Simulation summary

TiGe (Pnma, No. 62), (210) facet, outermost layer Ge, subsurface Ti by r²SCAN → work function 4.35 eV
TbCr4Al8 (I4/mmm, No. 139), (101) facet, outermost layer TbCr2Al2, subsurface Al by r²SCAN → work function 3.88 eV
Yb4Mg3H14 (P-62m, No. 189), (20-21) facet, outermost layer H (out of 5 H), subsurface H by r²SCAN → work function 2.70 eV
V3CP (Cmcm, No. 63), (001) facet, outermost layer VP, subsurface V by r²SCAN → work function 3.83 eV